Computed values

According to AM05, Co3Si in P63/mmc (+1% uniaxial strain along [0001]) has a density of states N(E) averaged over approximately EF ± 0.2 eV of 1.153 states/eV per atom.

At the DFT-LDA level, Sc2CuGe3 in P-6m2, No. 187 shows a density of states N(E) averaged over approximately EF ± 0.2 eV of 0.440 states/eV per atom.

According to AM05, FePd2Ni5 in I4/mmm (at 1.5 GPa) has a density of states N(E) averaged over approximately EF ± 0.2 eV of 0.932 states/eV per atom, a spin polarization near the Fermi level of -58.74 % and a largest local spin magnetic moment μ_spin of 2.829 μB.

At the DFT (PBEsol) level, Rh3Au in Pm-3m, No. 221 shows a density of states N(E) averaged over approximately EF ± 0.2 eV of 2.005 states/eV per atom, a Fermi velocity averaged over the Fermi surface of 2.837 10⁵ m/s, an arithmetic mean of the Voigt and Reuss shear moduli of 98.15 GPa, a VRH-averaged elastic modulus E of 261.2 GPa, an elastic stiffness constant C11 of 346.4 GPa and an elastic stiffness constant C12 of 212.6 GPa.

At the HSEsol level, ScAgNiGa in P63mc, No. 186 shows a density of states N(E) averaged over approximately EF ± 0.2 eV of 0.367 states/eV per atom.

At the WC level, Pt2Si in I4/mmm (+3.6% biaxial strain in the (100) plane) shows a density of states N(E) averaged over approximately EF ± 0.2 eV of 0.257 states/eV per atom, a Fermi velocity averaged over the Fermi surface of 10.86 10⁵ m/s, an E(ε) − E(0) of 24.39 meV per atom and a ⟨σ∥⟩ (tension positive) of 6.229 GPa.

At the hybrid DFT (HSE06) level, Nb4W5 in P-3m1, No. 164 shows a density of states N(E) averaged over approximately EF ± 0.2 eV of 0.500 states/eV per atom.

At the hybrid DFT (HSE06) level, Zr2TiAg3 in P4/mmm (on the lattice of Zr2TiZn3) shows a density of states N(E) averaged over approximately EF ± 0.2 eV of 0.399 states/eV per atom, a spin polarization near the Fermi level of -19.39 % and a largest local spin magnetic moment μ_spin of 1.096 μB.